Computed values

crystal & symmetry & system & functional & remark & result \\
\hline
Hf$_3$SSe$_5$ & No. 156 & neutral $\mathrm{Se_{S}}$ defect, 36-atom host supercell, chemical potentials taken from the elemental phases & PET-OMat-S+D3(BJ) (machine-learned potential) & - & formation enthalpy 0.5 eV \\
Mo$_4$S$_5$SeTe$_2$ & No. 8 & ultrathin sheet, 2L & DFT-LDA & - & calculated band-gap energy 0.6 eV \\
B2 RuAl & No. 221 & - & DFT-LDA & - & mean density of states in a window of roughly ±0.4 eV centred on E$_F$ 0.754 states/eV per atom \\
Al$_2$NP & No. 156 & $\mathrm{C_{N}}$ defect, 1 out of 9 & DFT (PBE) & - & a-axis lattice constant 3.458 Å; c 5.882 Å; avg. dopant–NN distance (4 neighbors) 2.013 Å; per-atom volume change ΔV/V$_0$ -0.132 % \\
WTiMoS$_6$ & No. 8 & ultrathin sheet, 1 layer thick & PBE+D3(BJ) & - & ionization energy 6.1 eV \\
Bi$_3$Sb$_5$S$_6$Se$_6$ & - & ultrathin sheet & r2SCAN+rVV10 & doubtful & ionization energy 5.5 eV \\
CrNb2CN2 & Immm & (001) surface, 13.8 Å film & DFT (PBEsol) & - & magnetization M 0.4 Bohr magnetons per atom \\
ordered Si$_{0.25}$Ge$_{0.75}$C & No. 221 & - & MACE-MPA-0 (machine-learned potential) & - & K$_0$ 187 GPa \\
MgScAlO$_4$ & No. 160 & (11-20) face, d$_{slab}$ = 4.9 Å & DFT (PBE) & - & ionization energy 5.4 eV \\
AlNbO$_4$ & No. 119 & neutral $\mathrm{Nb_{Al}}$ defect, 30 atoms per supercell & HSE03 & - & calculated width of the largest electronic gap close to E$_F$ 3.076 eV; calculated HOMO-LUMO energy gap ΔE$_{HL}$ 0.000 eV \\
MgCdZn$_2$Te$_4$ & No. 8 & (0 1 0) face, d$_{slab}$ = 11.2 Å & DFT (PBE) & - & surface formation energy 0.2 J/m^2 \\
ordered Ge$_{0.8}$Si$_{0.2}$ & No. 12 & neutral $\mathrm{V_{Ge}}$ defect (site 1 of 4), 30 atoms per supercell & DFT-LDA & doubtful & total magnetic moment per cell 0.000 μ_B \\